First-principles data

[r²SCAN] Ag1 Au2 F8 (C2, monoclinic): J_s = 0.071 T
[r²SCAN] Fe2 Ge2 Y1 (I4/mmm, tetragonal): J_s = 0.74 T, Fermi-level spin polarization = -4 %